First-principles data

formula	symmetry	case	measured	functional	remark	result
chalcopyrite CuAlS2	I-42d	gap: HSE06, wavelength: 589, thickness: 500	refractive index 2.4 (chalcopyrite)	r2SCAN with independent particles and HSE06's gap, at long wavelengths	-	static refractive index in the independent-particle approximation 2.361; Δn(ω→0) in the IPA 0.020
ZrGeO₄ (zirconium germanate)	I4₁/amd	-	-	r2SCAN meta-GGA	-	ε_elec from r2SCAN 4.18
MnSc₂S₄	Fd3̄m	-	-	r2SCAN meta-GGA	-	ΔH_f -1.91 eV atom⁻¹
ZrWO₄	I4₁/amd	-	-	r2SCAN+U	without LO-TO splitting	highest optical phonon frequency at Γ 688 1/cm
Ba₂Au₅Zn₃	Ibam	-	-	r2SCAN meta-GGA	-	highest zone-centre vibrational wavenumber excluding the longitudinal-optical (LO) shift 167 1/cm; wavenumber of the softest optical phonon 16 1/cm; vibrational frequency of barium moving in phase with its own copies 82.9 1/cm
Na₄CuO₃	Cc	-	-	r2SCANh	-	calculated E_g 2.33 eV
LiV3O8	P21/m	-	-	r2SCAN+rVV10	-	magnetization M 0.00 μB/atom
(010) Ga₄Se₃ surface	Pnnm	-	-	r2SCAN+rVV10	-	surface energy σ 0.36 J/m²
(102) NaZn₂InTe₄ surface	I4̄2m	-	-	r2SCAN meta-GGA	-	valence band maximum below the vacuum level 5.36 eV
ZnS	R3m	(11-23) surface	-	r2SCAN meta-GGA	-	surface energy σ 0.67 J/m²
Cd4ZnTe5	R3m	-	-	HSE06 hybrid DFT	-	maximum directional lattice thermal conductivity κ_lat at T = 300 K (BTE with HSE06 force constants) 4.63 W/(m K)
chalcopyrite BeSiAs₂	-	-	-	Boltzmann equation in r2SCAN	-	relative coherence contribution to the lattice thermal conductivity at 300 K (BTE, r2SCAN) 0.36 %; κ_L anisotropy (max/min) at 300 K from the r²SCAN phonon BTE 1.01; smallest principal value of the lattice thermal conductivity tensor at 300 K from the Boltzmann transport equation with r²SCAN 122.68 W/(m K); average frequency-normalised phonon linewidth at 300 K (Boltzmann transport, r2SCAN) 0.21 %; average κ_L at 300 K (BTE, r2SCAN) 123.29 W/(m K)